DFT results

HSE06 on r²SCAN+rVV10 geometries gives a free-standing Hf₀.₅Zr₀.₅O₂ slab (parent phase: polar orthorhombic Pca21, orientation: (100), cation layers: 4) (unpassivated surfaces, lateral cell optimized, polar direction c, Hf and Zr ordered in alternate layers, areas and face polarities refer to the film as cut) (remark: not checked against measurements; the film left that phase as it relaxed, and what it became depends on the search; the k-mesh can miss a band edge) a χ (P⁺ surface) of 3.13 eV and an EA (negative polar face) of 3.13 eV.